Simulation summary

Within HSE06+D3, a two-dimensional crystal of ZnPS3 [R-3] (N = 2 layers) is found to have an ionization energy of 6.77 eV.

Within HSE06, a sheet of SnGeS3 [P21/c] (1 layer) is found to have an ionization energy of 6.14 eV.

The (001) face of CaZnP [C2/m] (film 6.3 angstroms in thickness) was studied in PBEsol, where its ionization energy equals 3.05 eV.

Within HSE06, the (010) surface of LiLa2O3H [Immm] (9.3 Å film) is found to have an ionization energy of 4.28 eV.

A (001) film of Pb2O3 (about 9 Å thick, with Si for the outermost Pb) was studied in HSE06, where its ionization energy equals 6.08 eV.

The (110) surface of Tl2ZrBr6 [C2/m] (11.9 Å film) was studied in r2SCAN (remark: doubtful: the cells may differ in a second way, such as a distortion that only some of them made, so their differences needn't come from the stated change), where its ionization energy equals 7.03 eV.

The (110) face of Rb2TeSe2 [Cmc21] (film 6.3 angstroms in thickness) was studied in HSE06, where its ionization energy equals 4.19 eV.

Within r2SCAN, the (010) face of CaBiS2Br [C2/m] (film 4.0 angstroms in thickness) is found to have an ionization energy of 6.54 eV.

Within SCAN+rVV10, the (010) face of Pb3SSe2 [C2/c] (film 19.2 angstroms in thickness) is found to have an ionization energy of 4.57 eV.

Within TASK, a two-dimensional crystal of C3NH5Br is found to have an ionization energy of 7.15 eV.

A two-dimensional crystal of Hf2VSnS8 [P2/m] (N = 2 layers) was studied in r2SCAN, where its ionization energy equals 6.52 eV.

The (10-11) face of MgBe2N2 [P-3m1] (film 9.1 angstroms in thickness) was studied in HISS, where its ionization energy equals 5.05 eV.